Simulation summary

C1 Si7 [#38] was studied in r2SCAN, where its lowest zone-center optical phonon frequency (negative if imaginary) equals 105.2 cm^-1. Au1 C1 N1 S1 [#160] was studied in HLE17, where its theoretical band gap E_g equals 2.26 eV. Within r2SCAN, Br3 Cl1 K1 Pd1 Tl1 [#6] is found to have an average volume per atom of 33.3 Å³ per atom. Within r2SCAN, Be1 Mg1 Te6 Zn4 [#156] is found to have an average volume per atom of 28.4 Å³ per atom. Within r2SCAN, Nb1 Ru2 [#227] is found to have a lowest zone-center optical phonon frequency (negative if imaginary) of -128.0 cm^-1. Fe1 Ru1 Si1 Zr1 [#216] was studied in PBEsol, where its average volume per atom equals 13.6 Å³ per atom. Within PBEsol, Bi1 Cu1 O1 Se1 [#129] (-0.75% biaxial strain in the (001) plane) is found to have an average volume per atom of 16.8 Å³ per atom. Ga1 Zr3 [#221] was studied in PBEsol, where its average volume per atom equals 19.8 Å³ per atom. Ga2 Na2 O1 Se3 [#5] (+1% uniaxial strain along [010], other dimensions held) was studied in PBEsol, where its E_strained − E_unstrained equals 0.450 meV atom⁻¹ and its uniaxial stress (tension positive) equals 0.647 GPa. Eu1 Ge3 Pd1 [#107] was studied in r2SCAN, where its average volume per atom equals 20.1 Å³ per atom. Within r2SCAN, zinc-blende gallium arsenide (+2.4% uniaxial strain along [111]) is found to have a lowest zone-center optical phonon frequency (negative if imaginary) of 254.0 cm^-1. Within rVV10, SnHgSeTe [Pmc21] (remark: without LO-TO splitting) is found to have a highest phonon wavenumber at q = 0 (without LO–TO splitting) of 152 cm^-1. Heusler HfCo2Ga was studied in PET-OMat-S (machine-learned potential), where its formation energy equals -0.48 eV atom⁻¹. Within HSE06, La1 N2 Zr1 [#166] (remark: doubtful: it includes the strain energy of another functional's geometry) is found to have a formation energy of -1.63 eV atom⁻¹. Ba2SrPbTeS3 [Pm] was studied in vdW-DF-cx, where its theoretical band gap E_g equals 2.33 eV. Ta2AlC MAX phase [#194] (-2.4% biaxial strain in the (10-10) plane) was studied in HSE06 (remark: without LO-TO splitting), where its highest phonon wavenumber at q = 0 (without LO–TO splitting) equals 733 cm^-1. Ag1 La3 [#123] was studied in rMS-RPBEl (remark: doubtful: it includes the strain energy of another functional's geometry), where its formation energy equals -0.13 eV atom⁻¹. La1 Na1 O1 Se1 [#129] was studied in r²SCAN+D3(BJ)-ATM, where its lowest zone-center optical phonon frequency (negative if imaginary) equals 58.23 cm^-1, its average ε_∞ equals 4.882, its mean long-wavelength refractive index equals 2.210 and its birefringence (n_e − n_o) equals -0.105. La2 Pd1 Zn2 [#12] was studied in HSE06, where its theoretical band gap E_g equals 0.00 eV. Within LDA, Ag1 La1 Li2 P2 [#164] is found to have a single-crystal elastic constant C44 of 32.36 GPa, a VRH Poisson's ratio of 0.341, an aggregate compressional wave velocity V_P of 4.590 km/s, an isotropic aggregate V_S of 2.255 km/s and a Debye temperature from elastic constants of 293.8 K. Within vdW-DF3-opt1, Cl6 K1 Mg1 P1 [#149] (+1.2% biaxial strain in the (10-10) plane) is found to have an average volume per atom of 26.4 Å³ per atom. Hf3 Nb1 Rh2 [#123] was studied in r2SCAN, where its DOS within ~0.2 eV of E_F equals 0.682 states/eV per atom, its unscreened plasma energy averaged over polarisation directions equals 4.719 eV, its intraband plasma frequency ω_p (E ∥ ab) equals 5.520 eV, its c-axis unscreened plasma energy equals 2.418 eV, its ρ_0λ averaged over transport directions equals 11.25 10⁻¹⁶ Ω m² and its ab-plane ρ × λ equals 8.222 10⁻¹⁶ Ω m². Rh7 Sn1 [#225] was studied in GFN1-xTB (tight binding), where its G_VRH equals 104.1 GPa, its VRH Young's modulus equals 268.5 GPa, its single-crystal elastic constant C11 equals 311.0 GPa, its single-crystal elastic constant C12 equals 163.6 GPa, its single-crystal elastic constant C44 equals 131.2 GPa and its VRH Poisson's ratio equals 0.290. Ta3Ni [Pm-3n] was studied in HISS, where its lowest zone-center optical phonon frequency (negative if imaginary) equals 92.79 cm^-1. Within r2SCAN, Mo2 Nb3 Pd1 [#123] is found to have a DOS within ~0.2 eV of E_F of 0.857 states/eV per atom, an unscreened plasma energy averaged over polarisation directions of 4.307 eV, an intraband plasma frequency ω_p (E ∥ ab) of 4.199 eV, a c-axis unscreened plasma energy of 4.515 eV, a ρ_0λ averaged over transport directions of 11.64 10⁻¹⁶ Ω m² and an ab-plane ρ × λ of 11.68 10⁻¹⁶ Ω m². Within rev-vdW-DF2, Cs3 O2 S2 V1 [#44] is found to have a theoretical minimum direct band gap of 2.298 eV. Within r2SCAN, S1 Se1 Sn2 Te2 [#6] is found to have a Sn-site bond length averaged over the 6 nearest neighbours of 2.810 Å. Au2 In3 Sn1 [#160] was studied in PBEsol, where its lowest zone-center optical phonon frequency (negative if imaginary) equals 31.78 cm^-1, its phonon resistivity ρ_ph perpendicular to c at T = 300 K equals 11.12 micro-ohm cm, its ρ_c (phonon-limited, 300 K) equals 10.98 micro-ohm cm, its total EPC strength λ equals 0.427 and its mean free path of electrons at 300 K equals 11.85 nm. Cu2 Ti3 [#139] (at 8 GPa) was studied in LDA, where its average volume per atom equals 13.2 Å³ per atom. Within HSE06, K2 Li2 O4 Th1 [#12] (-1.5% biaxial strain in the (001) plane) is found to have a theoretical minimum direct band gap of 4.749 eV. CaCdGe [P4/nmm] was studied in HSEsol, where its theoretical band gap E_g equals 0.00 eV. D019 WCo3 [#194] (-1.5% biaxial strain in the (10-10) plane) was studied in r2SCAN, where its lowest zone-center optical phonon frequency (negative if imaginary) equals 101.5 cm^-1.